formula	space group	functional	remark	highest zone-center phonon frequency [cm-1]
SrMg2In	F-43m, no. 216	DFT-PBEsol	without LO-TO splitting	194
ordered ZnS0.8Se0.2	R3m, no. 160	DFT (r2SCAN)	without LO-TO splitting	338